AlCuSi$_{2}$P$_{4}$ (I-4, no. 82)
functional: HSE06+D3
cell volume per atom: 18 A^3/atom

InHg$_{2}$Sr (Fm-3m, no. 225)
functional: r2SCAN+rVV10
rigidity modulus: 13 GPa
Young's modulus E: 35 GPa

N$_{3}$H$_{12}$LiSn$_{4}$F$_{12}$ (P1, no. 1)
functional: HSEsol
cell volume per atom: 12 A^3/atom

PbHg$_{2}$Ti$_{10}$B$_{16}$ (P3m1, no. 156)
functional: DFT-PBEsol
cell volume per atom: 10 A^3/atom

AlZnCo$_{2}$ (Fm-3m, no. 225)
functional: DFT-r2SCAN
net magnetization: 0.0 μB per atom

Cu$_{3}$RhH (R3m, no. 160)
functional: DFT-r2SCAN
cell volume per atom: 10 A^3/atom

SrBa$_{2}$O$_{3}$ (Immm, no. 71)
functional: DFT-r2SCAN
mass per unit volume: 5.71 g cm⁻³
energy relative to competing phases: 21 meV atom⁻¹
E$_{coh}$: 5.20 eV atom⁻¹

Al$_{4}$CuBaSi$_{2}$ (R-3m, no. 166)
functional: DFT-r2SCAN
rigidity modulus: 47 GPa
Young's modulus E: 115 GPa